Formula & Space group & System & Functional & Remark & Result \\
\hline
AuP & Imma, No. 74 & - & PBEsol+D3(BJ) & doubtful: it includes the strain energy of another functional's geometry & ΔH$_f$ 0.01 eV/atom \\
ZnTiF$_6$ & R$\bar{3}$, No. 148 & - & PET-MAD-S 1.6 (machine-learned potential) & - & ΔH$_f$ -3.30 eV/atom \\
In$_4$SOTe$_4$ & Imm2, No. 44 & - & r2SCAN+D3(BJ) & - & electron effective mass m* 0.26 mₑ \\
BeCd2Hg2Se5 & I-4m2 & - & AK13 & doubtful & mean high-frequency relative permittivity 7.016; long-wavelength refractive index n$_∞$ averaged over polarisation directions 2.649 \\
HgGeS & P3m1, No. 156 & - & rVV10 & - & lowest ω$_{opt}$(Γ) (< 0 if imaginary) 23.47 1/cm \\
Sn$_2$Si$_3$Ge$_3$ & Pm, No. 6 & +2% uniaxial strain along [001] & DFT-LDA & - & E$_{strained}$ − E$_{unstrained}$ 3.495 meV per atom; σ$_{uniaxial}$ (tensile > 0) 2.359 GPa \\
IrPt$_2$Al$_2$ & P$\bar{3}$m1, No. 164 & - & vdW-DF-cx & - & ΔH$_f$ -0.69 eV/atom \\
Sc$_4$PdNi$_2$Cu & R$\bar{3}$m, No. 166 & +1% biaxial strain in the (10-10) plane, other dimensions held & r2SCAN meta-GGA & without LO-TO splitting & top zone-centre optical mode 254 1/cm \\
WIr$_2$Cu & I4/mmm, No. 139 & - & PBEsol+SOC & - & theoretical band-gap energy 0.00 eV \\
BaPtWO6 & P312 & - & r2SCAN meta-GGA & - & static dielectric constant ε$_0$ 14.3 \\
Ca$_2$ScO$_3$ & Immm, No. 71 & - & DFT-LDA & - & mean density of states in a window of roughly ±0.2 eV centred on E$_F$ 0.271 states/eV per atom \\
Al$_2$Ge$_4$O$_{11}$ & P$\bar{1}$, No. 2 & - & DFT (PBEsol) & - & electron effective mass m* 0.42 mₑ \\
Hf$_2$WAl$_3$ & R$\bar{3}$m, No. 166 & - & r2SCAN meta-GGA & - & lattice parameter a 5.258 angstrom; cell length c 13.10 angstrom; ρ 9.876 g/cm³; average distance from each atom to its closest neighbor 2.783 angstrom \\
GaAl$_4$AsSb$_4$ & R3m, No. 160 & - & HSE06 hybrid DFT & - & V/N 28.1 A^3/atom \\
FeNi7 & Fm-3m & on the lattice of FePd7 & PBEsol+SOC & - & net spin moment 1.01 μB/atom \\
MgIn2SnAs4 & I-42m & +1.5% biaxial strain in the (001) plane & HSE06 hybrid DFT & - & strain perpendicular to the (001) plane -1.684 % \\
Mg$_3$Y$_6$Al$_2$In & Immm, No. 71 & - & HSE12s & - & mean density of states in a window of roughly ±0.4 eV centred on E$_F$ 0.511 states/eV per atom \\
CoPd$_8$ & I4/mmm, No. 139 & - & DFT (PBEsol) & - & elastic constant C$_{13}$ 176.3 GPa; elastic constant C$_{33}$ 257.8 GPa; elastic constant C$_{44}$ 103.2 GPa; maximum site-projected spin moment 2.227 μB; Hill-averaged Poisson ratio 0.345; longitudinal wave velocity of the polycrystalline aggregate 5.028 km s⁻¹ \\
Ag2ZnCl4 & I-4 & - & HISS+SOC & - & theoretical E$_g$ (direct) 4.513 eV \\
In$_3$Ga$_2$As$_5$ & R3m, No. 160 & +3% biaxial strain in the (0001) plane, other dimensions held & DFT (PBEsol) & - & E$_{strained}$ − E$_{unstrained}$ 19.20 meV per atom; average in-plane stress (σ$_{xx}$ + σ$_{yy}$)/2 (tensile > 0) 3.685 GPa \\
AgIn$_2$ & P6$_3$/mmc, No. 194 & - & vdW-DF3-opt2 & - & ΔH$_f$ 0.02 eV/atom \\
Cu$_4$Sn & I4/m, No. 87 & +1.6% biaxial strain in the (001) plane & HSE06 hybrid DFT & - & lowest ω$_{opt}$(Γ) (< 0 if imaginary) 92.63 1/cm \\
Pt2Cu5Ag & I4/mmm & - & DFT-LDA & doubtful: it includes the strain energy of another functional's geometry & enthalpy of mixing ΔH$_{mix}$ from the Pm$\bar{3}$m end members PtCu$_3$ and PtAg$_3$ 45.55 meV per atom \\
RuSn & Pm$\bar{3}$m, No. 221 & - & PBEsol+DMFT & - & largest long-lived d-shell local moment in the paramagnetic state 0.062 μB; largest instantaneous d-electron local moment 1.430 μB; m*/m$_{band}$ 1.145 \\